{"formula": "Si₂CGe", "sg": "P3m1, #156", "case": "(112̄0)-oriented surface, 3.4 Å film", "xc": "DFT (LDA)", "work function [eV]": 4.7}
{"formula": "MoTe2", "case": "sheet", "xc": "DFT (LDA)", "ionization potential [eV]": 5.1}
{"formula": "Cu₂SrO₃", "sg": "Cmmm, #65", "xc": "DFT-r2SCAN", "energy of formation [eV per atom]": -1.5}
{"formula": "Ta", "case": "(110) film, about 14 Å thick", "xc": "DFT-PBEsol", "work function [eV]": 4.8}
{"formula": "Na3Ba3BiP2", "sg": "P-6", "xc": "DFT-r2SCAN", "energy of formation [eV per atom]": -0.9}
{"formula": "SnSi₂Ge₃", "sg": "Imm2, #44", "case": "(010)-oriented surface, 12.0 Å film, hydrogen-capped", "xc": "HSE06@PBE", "ionization potential [eV]": 4.5}
{"formula": "Fe", "sg": "Fm3̄m, #225", "case": "(111)-oriented surface, 9.8 Å film", "xc": "DFT-PBE", "remark": "doubtful", "computed band gap [eV]": 0.0, "experiment": "bulk Fe (Im-3m): band gap 0 eV (a metal, no gap)"}
{"formula": "SnGe3Si2N8", "sg": "Pm", "case": "neutral Ge vacancy (site 3 of 3), 28-atom cell", "xc": "r2SCAN+D3(BJ)-ATM", "net spin moment of the cell [μB]": 4, "largest spin moment on one atom [μB]": 0.702}